DFT results

We ran r²SCAN+rVV10 on the (11-20) facet of Cd2Mg2S3Te [R3m, #160] (thickness t = 4.2 Å) and found that its ionization potential is 6.2 eV. We ran MACE-MPA-0 (machine-learned potential) on the (11-20) facet of rhombohedral barium cerate (thickness t = 12.5 Å) and found that its surface energy γ is 0.7 J/m². When a Ge_Pb center (next to 5 S and 1 Se) in SnPb7S6Se2 [P-1, #2] (substitution level 1/14) is calculated with r2SCAN, the a-axis length is 4.300 Å, the b-axis length is 7.296 Å, the unit-cell parameter c is 14.80 Å, the ⟨d⟩ from the doped site to its 6 NNs is 2.947 Å and the atomic volume change ΔΩ/Ω0 is 0.913 %. When the (100) surface of BaSn2Ge2 [I4/mmm] (4.9 Å film) is calculated with HSE06, the theoretical bandgap is 0.0 eV. When Mn3Co [Fm-3m] is calculated with r²SCAN+rVV10 (remark: doubtful: it includes the strain energy of another functional's geometry), the formation energy is 0.0 eV/atom. When an In_Cd center (site 1 of 2) in Mg2BeCdS4 (magnesium beryllium cadmium sulfide) [R3m, #160] (substitution level 1/6) is calculated with optB86b-vdW (remark: doubtful: it includes the strain energy of another functional's geometry), the ΔE_sub is 1.2 eV. We ran PBEsol on the (100) facet of Pd4Au4Bi intermetallic [I4/mmm, #139] (thickness t = 8.7 Å) and found that its work function is 4.8 eV. When the (001) surface of NiSiO3 [C2/c] (7.3 Å film) is calculated with BEEF-vdW, the total magnetic moment per atom is 0.4 Bohr magnetons per atom. When a nanosheet of copper(II) tetracyanoborate [C2/m, #12] (2 layers thick) is calculated with r²SCAN+D3(BJ), the cleavage energy Ecl is 0.4 J/m². When the (110) facet of MoCoGa intermetallic [F-43m, #216] (thickness t = 9.8 Å) is calculated with r2SCAN, the mean nearest-neighbor separation is 2.358 Å, the geometric slab thickness excluding atomic radii is 7.997 Å and the minimum interatomic distance is 2.322 Å. We ran PET-OMat-S (machine-learned potential) on a Ga_Mg center in MgCu2Zn4 intermetallic [I4/mmm, #139] (substitution level 1/4) and found that its ΔE_sub is 0.7 eV. We ran PBEsol on an In_Al center in Ta5AlSi2 (tantalum aluminum silicide) [Fmmm, #69] (substitution level 1/4) and found that its electronic density of states near the Fermi level (within about 0.4 eV) is 0.301 states/eV per atom. We ran PBEsol on In substituting for Ca (8-fold site) in Ca4IrO6 [R-3c] (1 in 16) and found that its theoretical largest eigenvalue gap in the neighborhood of the Fermi level is 1.265 eV and its theoretical occupied-unoccupied gap is 0.000 eV. When the (110) facet of ScNi2Al intermetallic [Fm-3m, #225] (thickness t = 4.2 Å) is calculated with HSE06, the theoretical bandgap is 0.0 eV. We ran BEEF-vdW on Al substituting for B in AlB2-type NbB2 [P6/mmm] (2.78% Al) and found that its electronic density of states near the Fermi level (within about 0.4 eV) is 0.352 states/eV per atom. We ran HSE06 on FeCo2Pt intermetallic [I-4m2, #119] and found that its theoretical bandgap is 0.0 eV.